According to PBEsol, a zirconium substitutional on gallium (ZrGa) in B2 CoGa (1/16 substitution) has a substitution energy E_sub of -0.31 eV.

At the SevenNet-l3i5 (machine-learned potential) level, Se substituting for Te in Cu2ZnSiS2Te2 in C2 (1 in 8) shows a substitution energy E_sub of -0.51 eV.

At the r2SCAN level, a bismuth substitutional on tellurium (BiTe) in SrTeO3 in P2_1/c, no. 14 (1/8 substitution) shows a substitution energy E_sub of 1.90 eV.

According to PET-OMAD-S (machine-learned potential), Cl substituting for C in Nb2CN in P-6m2 (1 in 8) has a substitution energy E_sub of 2.60 eV.

According to MACE-MPA-0 (machine-learned potential), a lead substitutional on yttrium (PbY) (6-fold site) in X2-Y2SiO5 in C2/c, no. 15 (1/8 substitution) has a substitution energy E_sub of 7.02 eV.

According to PET-MAD-S 1.6 (machine-learned potential), a scandium substitutional on zirconium (ScZr) in HfZrTiPd4As4 in Pm, no. 6 (1/4 substitution) has a substitution energy E_sub of -0.45 eV.

According to PBEsol, a molybdenum substitutional on tungsten (MoW) in Nb4WC2N3 in P-6m2, no. 187 (1/4 substitution) has a substitution energy E_sub of -0.09 eV.

At the PBEsol level, P substituting for O (1-fold site) in Ag3AsO4 in R3c (1 in 16) shows a substitution energy E_sub of 1.73 eV.